Computed values

Li(110) on a NdZn(110) substrate; r2SCAN+rVV10; work of separation 1.32 J m⁻²; shortest distance across the interface 2.69 Å; contact potential V<sub>c</sub> -0.00571 eV
PaIr<sub>3</sub>(110) on an α-W(110) substrate; r2SCAN+rVV10; work of separation 5.95 J m⁻²; shortest distance across the interface 2.54 Å; contact potential V<sub>c</sub> -0.253 eV
ZnO(0001)B on a cubic GaN(111)A substrate; r2SCAN+rVV10; work of separation 4.69 J m⁻²; shortest distance across the interface 1.89 Å; interface dipole potential 0.124 eV
I4/mcm CuAl2(101) on I4/mmm In(101); r2SCAN+rVV10; work of separation 1.40 J m⁻²; shortest distance across the interface 2.69 Å; contact potential V<sub>c</sub> 0.687 eV
CaB<sub>2</sub>O<sub>4</sub>(101) on a SiSe<sub>2</sub>(010) substrate; r2SCAN+rVV10; work of separation 0.306 J m⁻²; shortest distance across the interface 1.68 Å; interface dipole potential -0.121 eV
Mg(0001) on a RuB<sub>2</sub>(100) substrate; r2SCAN+rVV10; work of separation 2.44 J m⁻²; shortest distance across the interface 2.38 Å; contact potential V<sub>c</sub> -1.24 eV
Tb(0001) on a Ba<sub>3</sub>Nb<sub>2</sub>O<sub>8</sub>(0001) substrate; r2SCAN+rVV10 (remark: this method failed a lab check: work of separation); work of separation 1.69 J m⁻²
P63/mmc Ti(0001) on Fm-3m NiSi2(111); r2SCAN+rVV10; work of separation 3.91 J m⁻²; shortest distance across the interface 2.46 Å; contact potential V<sub>c</sub> 0.126 eV
Cr(100) on a MoSi<sub>2</sub>(001) substrate; r2SCAN+rVV10; work of separation 3.87 J m⁻²; shortest distance across the interface 2.30 Å; contact potential V<sub>c</sub> -0.767 eV
P4/nmm SrHBr(001) on Pm-3m BaSnO3(100); r2SCAN+rVV10; work of separation 0.491 J m⁻²; shortest distance across the interface 2.91 Å; interface dipole potential -0.956 eV
AlInAs<sub>2</sub>(001) [zincblende (100)] on a BiOF(001) substrate; r2SCAN+rVV10; work of separation 0.457 J m⁻²; shortest distance across the interface 2.36 Å; interface dipole potential 0.765 eV
Cmc21 Si2N2O(110) on I4/mmm SrO2(001); r2SCAN+rVV10; work of separation 1.67 J m⁻²; shortest distance across the interface 1.75 Å; interface dipole potential 2.42 eV
Nb<sub>2</sub>AlC(0001) on a NbGe<sub>2</sub>(0001) substrate; r2SCAN+rVV10; work of separation 4.51 J m⁻²; shortest distance across the interface 2.56 Å; contact potential V<sub>c</sub> 0.407 eV
TaIrTe<sub>4</sub>(001) on a CuAl(001) substrate; r2SCAN+rVV10; work of separation 0.931 J m⁻²; shortest distance across the interface 2.46 Å; contact potential V<sub>c</sub> 0.0730 eV
MgCl<sub>2</sub>(0001) on a Te<sub>2</sub>O<sub>5</sub>(100) substrate, lattice match 3; r2SCAN+rVV10; work of separation 0.142 J m⁻²; shortest distance across the interface 2.95 Å; interface dipole potential -0.0105 eV
ZnO(11-20) on a CuGaS<sub>2</sub>(101) substrate; r2SCAN+rVV10; work of separation 0.868 J m⁻²; shortest distance across the interface 1.92 Å; interface dipole potential -0.526 eV
AlInAs<sub>2</sub>(100) [zincblende (110)] on a Ba<sub>3</sub>As<sub>14</sub>(010) substrate; r2SCAN+rVV10; work of separation 0.452 J m⁻²; shortest distance across the interface 2.41 Å; interface dipole potential -0.128 eV
Al(110) on a LuNbO<sub>4</sub>(010) substrate; r2SCAN+rVV10 (remark: this method failed a lab check: work of separation); work of separation 0.740 J m⁻²
Sc<sub>2</sub>S<sub>3</sub>(001) on a GaP(110) substrate; r2SCAN+rVV10; work of separation 1.21 J m⁻²; shortest distance across the interface 2.37 Å; interface dipole potential -0.781 eV
MoSe<sub>2</sub>(0001) on a SiO<sub>2</sub>(101) [P4<sub>1</sub>2<sub>1</sub>2] substrate; r2SCAN+rVV10; work of separation 0.345 J m⁻²; shortest distance across the interface 2.60 Å; interface dipole potential -1.89 eV
NaHF<sub>2</sub>(01-12) on a WSe<sub>2</sub>(0001) substrate; r2SCAN+rVV10; work of separation 0.223 J m⁻²; shortest distance across the interface 3.17 Å; interface dipole potential -0.0255 eV
bilayer HfGeTe; r2SCAN+rVV10 (remark: this method failed a lab check: work of separation); work of separation 0.429 J m⁻²
Pnma LaCrO3 (100)/Fd-3m Si (110), fit 2; r2SCAN+rVV10; work of separation 2.17 J m⁻²; shortest distance across the interface 1.72 Å; interface dipole potential -1.34 eV
tetragonal GeO<sub>2</sub>(110) on an InP(110) substrate; r2SCAN+rVV10; work of separation 0.694 J m⁻²; shortest distance across the interface 1.70 Å; interface dipole potential 1.70 eV